When germanium substituting for gallium (Ge<sub>Ga</sub>) in Hf<sub>2</sub>GaC (#160) (on 1 of 7 sublattice sites) is calculated with optB88-vdW (remark: doubtful: it includes the strain energy of another functional's geometry), the substitution energy is -0.2 eV.